DFT results

[r2SCAN] cerium-doped Hf₀.₂₅Zr₀.₇₅O₂ in the polar Pca2_1 phase, Ce on 6.25% of cation sites, unstressed, a single quasi-random Zr₂₃Hf₇Ce₂O₆₄ supercell, uniform P reversal in which polar and spacer layers trade places (remark: not checked against measurements): total energy change on polarization reversal with the dopant configuration frozen = -1.2 meV per formula unit, switched charge density along c divided by two (P_s) = 49.3 μC cm⁻²
[PBE0-D3(BJ)/SMD//B3LYP-D4] SiF₃(CH₃) + HF → CH₄ + SiF₄ (in water), undissociated solutes at 1 mol L⁻¹ in pure water, no explicit solvent molecules (remark: checked against only a few measurements; the continuum hydrates HF too weakly): G(products) − G(reactants) at 25 °C = -87.0 kJ mol⁻¹
[r²SCAN+rVV10] wurtzite AlN alloyed with In at 33.3% of the cation sites, Al₃₂In₁₆N₄₈ SQS (one configuration), (0001) film strained biaxially by 0%, homogeneous +P to -P or reverse switching through the layered hexagonal structure: volume per cation at the transition state = 22.41 Å^3, lattice parameter ratio c/a of the transition-state structure = 1.519, calculated energy gap (at the transition state) = 2.27 eV
[r²SCAN+rVV10] antipolar orthorhombic (Pbca) ZrO₂ doped with 6.25 cat.% Sc, charge-compensated by oxygen vacancies on 1.56% of the O sites, Zr₃₀Sc₂O₆₃ SQS supercell, one configuration, matched to the polar phase's (001) plane at +3% biaxial strain, own lowest-energy orientation: mean Bader net atomic charge on scandium = 2.12 e, mean Bader net atomic charge on zirconium = 2.69 e, mean Bader net atomic charge on oxygen = -1.35 e
[r²SCAN+rVV10] WOCl₄ on bare NiSi(010), Miller indices referred to the Pnma cell with b as the short axis, not dissociated, surface concentration 0.89E14 cm-2 (remark: not checked against measurements; the thin slab distorts; the surface is metastable, as it has a lower form; at best metastable, as a reacted form is lower in r2SCAN+rVV10): adsorption energy, defined as E(adsorbate/surface) − E(surface) − E(free adsorbate) = -3.49 eV
[PBEsol + defect scattering theory] scandium trialuminide [Pm3̄m], indium-on-scandium substitution (remark: not checked against measurements): residual resistivity per atomic percent in the dilute limit = 15.6 μΩ cm per at.%
[scalar-relativistic r²SCAN] an isolated pair of neutral Y and Nb atoms, lowest electronic state found, positive if the Nb end is positive: dipole at 1.4 Å internuclear separation = -0.23 D, dipole at 1.5 Å internuclear separation = -0.55 D, dipole at 1.6 Å internuclear separation = -0.91 D, dipole at 1.8 Å internuclear separation = -1.64 D, dipole at 2 Å internuclear separation = -2.04 D, dipole at 2.2 Å internuclear separation = -1.98 D
[r²SCAN + a Boltzmann size-effect model] Ru2Si [Pnma], (101) top surface, current along [010], single crystal with fully diffuse surfaces (remark: not checked against measurements; its bulk resistivity comes from a calculation that missed its lab check): square-wire resistivity at 295 K and 5 nm linewidth = 40.5 μΩ·cm, square-wire resistivity at 295 K and 10 nm linewidth = 33.1 μΩ·cm, square-wire resistivity at 295 K and 20 nm linewidth = 29.4 μΩ·cm
[HSE06] SiO₂/Si₀.₇₅Ge₀.₂₅(110) system with the in-plane lattice parameter fixed to that of Si, Si atom (bonded to 4 Si at 2.38 to 2.54 Å; 1.4 Å from the defect's centre; 0.3 Å into the Si0.75Ge0.25 from the interface) at an O vacancy (charge 0; 0.9 Å into the amorphous SiO2 from the interface) in a stack (remark: one small model of the interface): Si IAO charge (ground state) = -0.13 e
[r²SCAN + Kubo-Greenwood on PBEsol geometries] amorphous Ti₅₄Si₃₆N₁₀ (a-Ti₅₄Si₃₆N₁₀), melt-quenched, static structure (remark: this method missed its lab check on glasses; a learned potential made the glass): residual (temperature-independent) part of the resistivity = 213 μΩ·cm
[DD-r²SCAN] carbon [Fd3̄m], hydrogen in an interstitial position, minimum-energy configuration at every charge state: charge-state +1 relaxation volume, Fermi level pinned to the valence band edge = 3.7 Å^3, relaxation volume for q = +1, E_F at the CBM = 4.6 Å^3, min. slope of formation energy vs. (001) biaxial tensile strain across orientational variants of the defect, q = +1, E_F = VBM = -193 meV/%, (dE_f/dε_∥)_max over orientations, (001) biaxial strain, tension positive, q = +1, E_F = E_VBM = -192 meV/%, strain derivative of the defect formation energy for uniaxial stress along [110] (tensile strain positive), charge state +1, E_F at the VBM, minimum over defect orientations = -151 meV/%, max. dE_f/dε over orientations (uniaxial stress ∥ [110], tensile ε > 0, q = +1, E_F = E_VBM) = -40 meV/%
[r²SCAN+rVV10] acetone adsorbed on amorphous SiO2 with 4.1 OH per nm², coverage 0.69 per nm², intact (remark: one small patch, and a learned potential made the glass; the surface is metastable, as it has a lower form; at best metastable, as a reacted form is lower in r2SCAN+rVV10): shortest H···O hydrogen-bond distance (surface O-H donor) = 1.71 Å, largest-magnitude change in C-O bond length on adsorption (signed) = 0.021 Å, maximum change in C–C bond length upon adsorption = -0.018 Å